Computed values

Compound, Symmetry, Method, Result
Cu3Au2, Immm, r2SCAN, cell volume per atom 14 Å³ per atom
Ti-V-Mo compound TiV5Mo6, "Immm, #71", r2SCAN, density of states at the Fermi level 0.88 per eV per atom
Rb2Pt(OH)6, "P-3, #147", r2SCAN+rVV10, Vzz at the Rb nucleus 0.66 ×10²¹ V/m²; ηQ(Rb) 0.00; magnitude of the Rb quadrupole coupling constant 2.12 MHz; maximum rubidium nuclear quadrupole resonance (NQR) frequency 1.06 MHz; Vzz at the O nucleus -13.0 ×10²¹ V/m²; ηQ(O) 0.68
Pd3RhTe6 (palladium rhodium telluride), "R3, #146", r2SCAN, n(Pd 4d) per atom summed over filled states 9.2; occupied Pd 4d band centre relative to EF -3.57 eV; n(Rh 4d) per atom summed over filled states 8.4; occupied Rh 4d band centre relative to EF -2.75 eV; n(Te 5s) per atom summed over filled states 1.8; occupied Te 5s band centre relative to EF -11.71 eV
MoSe2Cl12, "Fdd2, #43", r2SCAN+U+rVV10, mean combined spin moment of each Mo atom and the polarization it induces 2 μB
Sc-Ti-Ga compound Sc3TiGa4, "Pmma, #51", r2SCAN, density of states at the Fermi level 0.39 per eV per atom
TlCdVF6, Imma, r2SCAN+U, mean Tl Bader volume 30.6 Å^3; mean Cd Bader volume 14.4 Å^3; mean V Bader volume 7.8 Å^3; mean F Bader volume 14.3 Å^3
SrNi2Rh, R-3m, r2SCAN, n(Ni 3d) per atom summed over filled states 8.9; occupied Ni 3d band centre relative to EF -1.76 eV; n(Rh 4d) per atom summed over filled states 8.6; occupied Rh 4d band centre relative to EF -2.61 eV
KIrP (potassium iridium phosphide), "P4/nmm, #129", r2SCAN+rVV10, unscreened free-electron (Drude) plasma energy 3.03 eV; unscreened plasma energy (minimum over polarisation directions) 0.91 eV; lowest plasmon energy ħω_pl 4.91 eV; interband threshold energy Eib 0.39 eV; width of the transparency window above the plasmon 0.00 eV; solar absorptance at zero transmittance 64 %
RbCeCoF6, Imma, r2SCAN+U, max. atomic-sphere spin moment ms 2.63 μB; mean spin splitting ⟨ΔEs⟩ of the filled bands (topmost 1 eV) 0.001 eV; average spin splitting in the lowest 1 eV of unoccupied states 0.003 eV; energy of the lowest competing magnetic order relative to the lowest altermagnetic order 0.0 meV per magnetic atom
BaY6Si3B6O24F2, "P3m1, #156", r2SCAN, bulk modulus B 149 GPa
Ta-Rh-Pd compound Ta4Rh3Pd9, "P-6m2, #187", r2SCAN, unscreened free-electron (Drude) plasma energy 2.55 eV; unscreened plasma energy (minimum over polarisation directions) 2.21 eV; lowest plasmon energy ħω_pl 9.76 eV; solar absorptance at zero transmittance 42 %; visible light transmission (VLT) through a 10 nm film 10 %; hyperbolic bandwidth 0.00 eV